Computed values

## OH-terminated α-cristobalite SiO2(101) bearing 4.9 single Si–OH groups per square nanometer, C atom (in C4H9O2Sb; bonded to 2 H, O and C) of the adsorbed product of the step O-Sb(OEt)2* + H → O-Sb(OEt)(OCHMe)* + H2 (earlier: Sb(OEt)3 binds at O-H and loses OEt as EtOH), adsorbed at an areal density of 0.61/nm²
r2SCAN+rVV10 results
remark: the product may have lower forms
r(C-H): 1.10 Å
r(C-O): 1.44 Å
r(C-C): 1.51 Å
vertical position with respect to the top non-H surface atom prior to adsorption: 2.2 Å

## fluorinated monoclinic HfO2(001), with 7.6 bridging F per nm², C atom (bonded to H and 2 C; one of 5 alike) of intact adsorbed aniline, coverage 0.95 per nm²
r2SCAN+rVV10 results
remark: one of several forms of this termination; the surface is metastable, as it has a lower form
r(C-H): 1.08 Å
r(C-C): 1.39 Å
vertical position with respect to the top non-H surface atom prior to adsorption: 2.5 Å

## hydroxylated β-Ga2O3(010), with 5.8 terminal OH and 5.8 bridging OH per nm², C atom (in C9H21O3Ti; bonded to H, O and 2 C; C-O 1.41 Å, C-C 1.52 Å) of the adsorbed product of the step O-H* + Ti(OiPr)4 → O-Ti(OiPr)3* + iPrOH, coverage 0.73 per nm²
r2SCAN+rVV10 results
remark: the product may have lower forms
r(C-H): 1.10 Å
vertical position with respect to the top non-H surface atom prior to adsorption: 2.7 Å

## hydroxylated α-Al2O3(0001) (5.1 terminal OH/nm², 5.1 bridging OH/nm²), C atom (bonded to H, N and C; one of 2 alike) of intact adsorbed pyridine, adsorbed at an areal density of 0.73/nm²
r2SCAN+rVV10 results
remark: a bond of the surface opens
r(C-H): 1.08 Å
r(C-N): 1.34 Å
r(C-C): 1.38 Å
vertical position with respect to the top non-H surface atom prior to adsorption: 0.7 Å

## uncovered (100) face of Si0.5Ge0.5, reconstructed into asymmetric dimers with primitive (2×2) periodicity, C atom (bonded to 3 H and Si; one of 3 alike) of intact adsorbed SiHMe3, adsorbed at an areal density of 0.82/nm²
r2SCAN+rVV10 results
remark: one random arrangement of the alloy
r(C-H): 1.09 Å
r(C-Si): 1.85 Å
vertical position with respect to the top non-H surface atom prior to adsorption: 2.3 Å

## silicon (100) surface in the 2×1 reconstruction with one chlorine atom bonded to each dimer atom, C atom (in CH4Al; bonded to 3 H and Al) of reacted AlHMe2 (split into CH4AlCl (with Cl from the slab, on Cl) and CH3 (on Si)), adsorbed at an areal density of 0.85/nm²
r2SCAN+rVV10 results
remark: other products may be lower
r(C-H): 1.09 Å
r(C-Al): 1.94 Å
vertical position with respect to the top non-H surface atom prior to adsorption: 2.5 Å